Calculated properties

ordered Zr$_{0.875}$Ti$_{0.125}$Si (space group Cm, #8)
functional: DFT-r2SCAN
formation energy from the elements: -0.95 eV per atom

InBiSe$_{2}$ (space group P4/mmm, #123)
functional: DFT-r2SCAN
formation energy from the elements: -0.36 eV per atom